Formula  Space group  Case  Method  ħω_p (Drude) [eV]
ZnSbAs  R3m, No. 160  -  r2SCAN, from the optical spectrum  6.62
BaSr₈Ca₄  I4/m, No. 87  wavelength: 633, thickness: 10  PBEsol, from the optical spectrum  2.10
Ba₃Ta₄O₁₂  Im3̄m, No. 229  -  r2SCAN, from the optical spectrum  3.70
HgCd3  P63/mmc  -  r2SCAN, from the optical spectrum  7.57
Sc3SbSe2  C2/c  wavelength: 633, thickness: 10  PBEsol, from the optical spectrum  3.83
HfNbN  P4/nmm, No. 129  -  r2SCAN, from the optical spectrum  4.56
TiMnSn4  P6222  -  r2SCAN, from the optical spectrum  3.19
Pt₅AlP  P4/mmm, No. 123  -  r2SCAN, from the optical spectrum  3.09
FeCo₂  I4/mmm, No. 139  -  r2SCAN, from the optical spectrum  7.27
Fe₈Ir  I4/mmm, No. 139  -  r2SCAN, from the optical spectrum  5.30
Cu₃TiTe₄  P4̄3m, No. 215  -  r2SCAN+rVV10, from the optical spectrum  2.42
Heusler Co₂FeGe  -  -  r2SCAN, from the optical spectrum  5.92
Zr₅Te₆  P3̄m1, No. 164  -  r2SCAN, from the optical spectrum  1.49
Fe₅Al₆  I4/mmm, No. 139  -  r2SCAN, from the optical spectrum  3.06
Ru₂CuAl₃  Cmmm, No. 65  -  r2SCAN, from the optical spectrum  4.47
LaTlSn₂  P4/mmm, No. 123  -  r2SCAN+rVV10, from the optical spectrum  5.41
Ta₆W₅Fe  Immm, No. 71  -  r2SCAN, from the optical spectrum  5.15
Lu₃NiGa₅  P6̄2m, No. 189  -  r2SCAN, from the optical spectrum  3.04
Ca₂TlPb₅  Pbam, No. 55  -  r2SCAN+rVV10, from the optical spectrum  5.49
MnRhBe2  Fm-3m  -  r2SCAN, from the optical spectrum  6.06
Sc4Sb3Se  Cmmm  -  r2SCAN, from the optical spectrum  3.46
Ba₂InO  Cmcm, No. 63  -  r2SCAN+rVV10, from the optical spectrum  2.54
Ti5Mn7  P-3m1  -  r2SCAN, from the optical spectrum  2.78
TmTaSi  P4/nmm, No. 129  -  r2SCAN, from the optical spectrum  3.76